First-principles data

The (010) surface of V2HfMoO8 [Cmm2] (10.0 Å film) was studied in LDA, where its magnetization M equals 0.24 μ_B/atom.

A (110) surface slab of IrW (~8 Å thick ({100} of the parent cubic lattice), outermost Ir replaced by Co) was studied in mBEEF, where its magnetization M equals 0.34 μ_B/atom.

Experiment gives Co0.5Ni0.5 (alloy, fcc, Fm-3m) a saturation moment per atom of 1.173 μB (298 K). CoNi [P-6m2, No. 187] was studied in LDA (VWN), where its magnetization M equals 1.15 μ_B/atom.

Within PBEsol, TaCo2Ni [I-4m2] is found to have a magnetization M of 0.39 μ_B/atom.

Within PBEsol, a (100)-oriented Co3Fe5 surface [I4/mmm, No. 139] (d_slab = 9.9 Å) is found to have a magnetization M of 2.29 μ_B/atom.

a (100)-oriented Al4CoRu3 surface [I4/mmm, No. 139] (d_slab = 6.2 Å) was studied in PBEsol+SOC, where its magnetization M equals 0.14 μ_B/atom.

Within HSE06, a (110)-oriented Co5Mn3Ni2 surface [P4/mmm, No. 123] (d_slab = 5.2 Å) (remark: not the ground state) is found to have a magnetization M of 2.32 μ_B/atom.

Within PBEsol+SOC, a (0001)-oriented O3Tb2 surface [P-3m1, No. 164] (d_slab = 5.8 Å) is found to have a magnetization M of 2.37 μ_B/atom.

A nanosheet of MnNb2S6 [C2/m, No. 12] (layer count 2) was studied in LDA (remark: not the ground state), where its magnetization M equals 0.33 μ_B/atom.

A (001) surface slab of NiPd4 (~9 Å thick ({100} of the parent cubic lattice), outermost Pd replaced by Pt) was studied in LDA, where its magnetization M equals 0.30 μ_B/atom.

Within r2SCAN, a (010)-oriented Fe4Mn surface [Fmmm, No. 69] (d_slab = 7.8 Å) (remark: doubtful) is found to have a magnetization M of 2.20 μ_B/atom.

CoIr4 [I4/m, No. 87] was studied in PBEsol+SOC, where its magnetization M equals 0.25 μ_B/atom.